Simulation summary

crystal & system & method & remark & F 1s core-level binding energy shift relative to substitutional F on the O site in charge state +1 [eV] \\
\hline
monoclinic HfO$_{2}$ & barium–fluorine complex (BaHf–FO), charge -1, on the O site with 3 Hf at 2.04 to 2.14 Å, atom: F with 2 Hf at 2.05 to 2.19 Å, 2 O at 2.39 to 2.56 Å and 1 Ba at 2.42 Å, part of the defect & HSE06 ΔSCF on r2SCAN geometries & such values missed their lab check, which had only other elements & -0.78 \\